With r²SCAN and r²SCAN+rVV10, we obtain for Sn2(BF4)F3 in No. 62 an electronic permittivity of 2.67, an ionic permittivity of 10.3, a refractive index of 1.63, a birefringence of 0.027, a reflectance below the gap of 0.058 and an electronic polarisability of 13.0 Å³ per formula unit.